Relaxed structures from a DFT study of P on N's site beside a vacancy of N in free-standing monolayer h-BN

They can include metastable forms and reference structures, such as a clean host or a free molecule. Learned potentials proposed many of the starting structures, and made any amorphous part.

A slab (B81N79P, charge -1), relaxed in rev-vdW-DF2:
161
Lattice="22.5838 0 0 -11.2919 19.5581 0 0 0 16" pbc="T T F"
B 15.063 0.011 7.131
B 17.586 0.041 7.143
N 3.775 16.668 7.142
B 5.035 17.41 7.13
N 5.031 18.855 7.108
N 12.542 1.448 7.215
N 15.045 1.458 7.158
N 17.551 1.477 7.168
B 13.795 2.179 7.207
B 16.302 2.191 7.202
N 2.5 5.759 7.161
N 5.018 5.785 7.19
N 7.527 5.797 7.228
B 1.203 6.419 7.232
B 3.748 6.495 7.16
B 6.267 6.516 7.193
N 3.752 7.948 7.154
N 6.268 7.97 7.174
B 2.48 8.644 7.206
B 5.005 8.684 7.163
B 7.521 8.702 7.213
N 2.496 10.107 7.219
N 5.013 10.138 7.171
N 7.526 10.156 7.223
B 3.751 10.85 7.188
B 6.268 10.876 7.193
N 3.763 12.307 7.186
N 6.277 12.33 7.195
B 2.506 13.025 7.224
B 5.02 13.05 7.177
B 7.532 13.071 7.246
N 2.514 14.479 7.208
N 5.031 14.505 7.162
N 7.542 14.525 7.242
B 3.771 15.219 7.165
B 6.29 15.254 7.184
N 1.261 16.652 7.241
N 6.301 16.708 7.164
B 2.517 17.385 7.174
B 7.563 17.471 7.23
N 2.513 18.834 7.158
N 7.577 18.928 7.21
B 1.259 19.555 7.213
N 10.042 1.443 7.306
N 20.118 1.638 7.3
B 8.79 2.169 7.332
B 11.292 2.173 7.259
B 18.807 2.214 7.298
N 6.288 3.615 7.322
N 8.787 3.62 7.286
N 11.286 3.625 7.267
N 13.783 3.629 7.266
N 16.275 3.636 7.307
B -0.05 4.128 7.264
B 2.525 4.317 7.295
B 5.029 4.335 7.292
B 7.532 4.345 7.274
B 10.035 4.351 7.274
B 12.537 4.354 7.292
B 15.035 4.356 7.338
N -0.049 5.646 7.298
N 10.033 5.804 7.278
N 12.536 5.806 7.348
B 8.778 6.528 7.25
B 11.285 6.532 7.331
N 1.228 7.895 7.261
N 8.779 7.981 7.253
B 10.032 8.71 7.323
B 1.242 10.828 7.294
B 8.78 10.89 7.293
N 1.253 12.288 7.29
N 8.785 12.343 7.31
B 1.259 15.2 7.265
B 8.794 15.269 7.336
N 8.804 16.721 7.333
B 0.007 17.375 7.309
N 0.005 18.825 7.282
B -1.248 19.55 7.341
B 20.134 0.18 7.36
N 7.545 1.44 7.413
B 6.292 2.167 7.424
N 1.302 3.581 7.405
N 3.793 3.608 7.386
B 13.791 6.53 7.435
N 11.285 7.984 7.37
B -0.019 8.623 7.383
N -0.007 10.091 7.383
N 10.034 10.163 7.352
B 0.002 13.013 7.372
B 10.038 13.077 7.415
N 0.006 14.468 7.355
N 10.042 14.53 7.445
B -1.246 15.195 7.438
N -1.245 16.646 7.412
N -2.498 18.823 7.441
N 18.742 3.637 7.506
B 17.524 4.356 7.473
N 15.038 5.804 7.452
N -1.261 7.886 7.522
N 13.791 7.98 7.504
B 12.54 8.708 7.461
N 12.54 10.16 7.508
B -1.253 10.825 7.486
B 11.288 10.89 7.45
N -1.25 12.284 7.473
N 11.289 12.342 7.492
N -2.499 14.469 7.542
B -2.499 17.373 7.487
B 10.046 17.467 7.523
B -3.752 19.55 7.493
N 5.053 1.441 7.554
B 3.802 2.17 7.589
N 17.538 5.793 7.638
B -1.272 6.401 7.554
B 16.298 6.52 7.579
N 16.3 7.969 7.635
B -2.502 8.635 7.618
B 15.051 8.697 7.592
N -2.503 10.1 7.593
N 15.051 10.148 7.629
B -3.754 10.836 7.641
B 13.798 10.88 7.594
N -3.755 12.293 7.634
N 13.798 12.331 7.639
B -2.5 13.015 7.554
B 12.544 13.067 7.599
B -3.752 15.199 7.615
B 11.291 15.262 7.594
N -3.751 16.65 7.598
N -5.002 18.827 7.62
N 10.049 18.917 7.601
B 5.034 -0.001 7.679
B 18.828 6.46 7.729
N -3.762 7.926 7.695
B 17.572 8.666 7.674
N -5.015 10.123 7.674
B -6.268 10.858 7.668
N -6.27 12.312 7.69
B -7.526 13.047 7.693
B -5.009 13.027 7.676
N -7.526 14.498 7.737
N -5.009 14.479 7.687
N 12.543 14.517 7.66
B -8.783 15.237 7.741
B -6.265 15.213 7.733
N 11.291 16.711 7.675
B -5.005 17.38 7.666
B -1.409 2.914 7.768
N -2.515 5.7 7.813
N -8.781 16.685 7.814
N -6.262 16.662 7.753
B -10.04 17.434 7.833
B -7.519 17.398 7.814
N -7.512 18.844 7.833
B 2.524 0.027 7.94
N 2.581 1.468 7.867
B 20.029 4.204 7.878
B 1.374 2.264 7.986
N -10.043 18.877 8.004
B 22.537 0.036 8.073
P -0.174 1.771 8.892
